[r2SCAN ΔSCF on r2SCAN+rVV10 geometries] amorphous SiO2 bearing 4.1 silicon-bound CH3 groups per square nanometer, C atom (in C2H5; bonded to 2 H and C, and to Si of the surface) of reacted AlEt3 (split into C4H10Al (on O) and C2H5 (on Si)), coverage = 0.69/nm2 (remark: its lab check passed, but had no case like this; one small patch, and a learned potential made the glass; other products may be lower): carbon 1s ionisation energy referred to the adsorbate-free surface's vacuum level after calibration against a single measured line = 289.41 eV